First-principles data

## BaAg2Si2 (I4/mmm), -2% biaxial strain in the (110) plane
DFT (PBEsol) results
lowest zone-center optical phonon frequency (negative if imaginary): 67.03 cm^-1